At the r²SCAN level, TiSc3P4 [Cmmm, No. 65] shows an imaginary dielectric function ε2 (interband only) at 0.5 eV of 9.2, an imaginary dielectric function ε2 (interband only) at 0.75 eV of 11, an imaginary dielectric function ε2 (interband only) at 1 eV of 11, an imaginary dielectric function ε2 (interband only) at 1.25 eV of 11, an imaginary dielectric function ε2 (interband only) at 1.5 eV of 12 and an imaginary dielectric function ε2 (interband only) at 2 eV of 13. At the r2SCAN+rVV10 level, K3Ag2PdCl9 [P-3m1] shows an imaginary dielectric function ε2 (interband only) at 0.5 eV of 18, an imaginary dielectric function ε2 (interband only) at 0.75 eV of 25, an imaginary dielectric function ε2 (interband only) at 1 eV of 19, an imaginary dielectric function ε2 (interband only) at 1.25 eV of 8.0, an imaginary dielectric function ε2 (interband only) at 1.5 eV of 5.9 and an imaginary dielectric function ε2 (interband only) at 2 eV of 3.0. At the r²SCAN level, Ag5Zr3 [P4/mmm, No. 123] shows an imaginary dielectric function ε2 (interband only) at 3 eV of 9.6 and an imaginary dielectric function ε2 (interband only) at 5 eV of 5.9. At the r²SCAN level, Os3Sc2Pa [P-3m1, No. 164] shows an imaginary dielectric function ε2 (interband only) at 0.5 eV of 12, an imaginary dielectric function ε2 (interband only) at 0.75 eV of 18, an imaginary dielectric function ε2 (interband only) at 1 eV of 25, an imaginary dielectric function ε2 (interband only) at 1.25 eV of 30, an imaginary dielectric function ε2 (interband only) at 1.5 eV of 29 and an imaginary dielectric function ε2 (interband only) at 2 eV of 23. At the r²SCAN level, LaFeGe3 [I4mm] shows an imaginary dielectric function ε2 (interband only) at 3 eV of 15 and an imaginary dielectric function ε2 (interband only) at 5 eV of 11. At the r²SCAN level, NiLaBN [P4/nmm, No. 129] shows an imaginary dielectric function ε2 (interband only) at 0.5 eV of 29, an imaginary dielectric function ε2 (interband only) at 0.75 eV of 36, an imaginary dielectric function ε2 (interband only) at 1 eV of 15, an imaginary dielectric function ε2 (interband only) at 1.25 eV of 6.4, an imaginary dielectric function ε2 (interband only) at 1.5 eV of 3.8 and an imaginary dielectric function ε2 (interband only) at 2 eV of 7.8. At the r²SCAN level, PdRuNb2 [P4/mmm, No. 123] shows an imaginary dielectric function ε2 (interband only) at 3 eV of 18 and an imaginary dielectric function ε2 (interband only) at 5 eV of 13. At the r²SCAN level, Ca2Pd3Ga4Sn [P-4m2] shows an imaginary dielectric function ε2 (interband only) at 3 eV of 8.4 and an imaginary dielectric function ε2 (interband only) at 5 eV of 5.9. According to r²SCAN, Ga6IrY2 [C2/m, No. 12] has an imaginary dielectric function ε2 (interband only) at 0.5 eV of 59, an imaginary dielectric function ε2 (interband only) at 0.75 eV of 44, an imaginary dielectric function ε2 (interband only) at 1 eV of 36, an imaginary dielectric function ε2 (interband only) at 1.25 eV of 33, an imaginary dielectric function ε2 (interband only) at 1.5 eV of 25 and an imaginary dielectric function ε2 (interband only) at 2 eV of 22. According to r²SCAN, GaInAu6Sr2 [C2/m, No. 12] has an imaginary dielectric function ε2 (interband only) at 0.5 eV of 99, an imaginary dielectric function ε2 (interband only) at 0.75 eV of 42, an imaginary dielectric function ε2 (interband only) at 1 eV of 32, an imaginary dielectric function ε2 (interband only) at 1.25 eV of 31, an imaginary dielectric function ε2 (interband only) at 1.5 eV of 21 and an imaginary dielectric function ε2 (interband only) at 2 eV of 12. At the r2SCAN+rVV10 level, Sn3ZnSb4 [R3m, No. 160] shows an imaginary dielectric function ε2 (interband only) at 0.5 eV of 3.1, an imaginary dielectric function ε2 (interband only) at 0.75 eV of 3.7, an imaginary dielectric function ε2 (interband only) at 1 eV of 7.2, an imaginary dielectric function ε2 (interband only) at 1.25 eV of 12, an imaginary dielectric function ε2 (interband only) at 1.5 eV of 12 and an imaginary dielectric function ε2 (interband only) at 2 eV of 8.8. At the r²SCAN level, Au3Pd4Hf [P4/mmm, No. 123] shows an imaginary dielectric function ε2 (interband only) at 3 eV of 12 and an imaginary dielectric function ε2 (interband only) at 5 eV of 6.6.